cubic NbWMn2 (Fm-3m, No. 225); GGA-PBEsol; density of states within about 0.2 eV of the Fermi level: 1.027 states/eV per atom; mean Fermi velocity: 2.747 10⁵ m/s
hexagonal Fe4PtNi (P6/mmm, No. 191), +2% biaxial strain in the (0001) plane; r2SCAN+rVV10; density of states within about 0.2 eV of the Fermi level: 1.061 states/eV per atom; spin polarisation near the Fermi level: -75.10 %; largest spin moment on one atom: 2.926 μB